Computed values

compound & space group & functional & result \\
\hline
As1 Ba2 Cl1 & R-3m & G0W0@r²SCAN (with r²SCAN's spin-orbit coupling added) & calculated minimum direct band gap (G0W0+SOC) 2.18 eV; calculated difference between the direct and fundamental band gaps (G0W0+SOC) 0.04 eV \\
Ag2 Cl4 Cs5 & P4/mmm & r²SCAN & smallest eigenvalue of the plasma frequency tensor 0.01 eV; solar absorptance αs (flat surface) 69 %; LSPR quality factor −ε′/ε″ (λ = 633 nm) 0.00; reflectivity R(λ = 633 nm) 19 %; daylight transmittance at a film thickness of 10 nm 92 % \\